TM predicts that CdHg3S4 [P-43m] (-1.5% biaxial strain in the (110) plane) has an elastic strain energy of 1.744 meV per atom and an average in-plane stress (tensile positive) of -0.617 GPa. LDA predicts that zinc blende BeTe (+2.25% shear strain between [110] and [001]) has an elastic strain energy of 1.795 meV per atom and a shearing stress of 1.183 GPa. rev-vdW-DF2 predicts that W₄Se₅Te₃ [P3m1, trigonal] (+1% biaxial strain in the (0001) plane) has an elastic strain energy of 2.225 meV per atom and an average in-plane stress (tensile positive) of 1.790 GPa. PET-OMAD-S (machine-learned potential) gives PbZrO₃ (lead zirconium oxide) [P2₁/m, monoclinic] (+2.4% uniaxial strain along [010], other dimensions held) an elastic strain energy of 4.313 meV per atom and an axial stress under uniaxial loading (tensile positive) of 3.969 GPa.